Simulation summary

Crystal & Case & Method & Remark & Fermi level, counted upwards from the conduction band minimum, at which the ion takes two electrons and parts into a neutral O vacancy and a distant ion (charge +1) [eV] \\
\hline
F_O defect in amorphous InGaZnO$_{4}$ & on an O site originally bonded to Ga (1.93 Å), Zn (1.95 Å), Ga (1.97 Å) & DD-PBE0 & a learned potential made the glass; not checked against measurements; one site in one model & 0.45 \\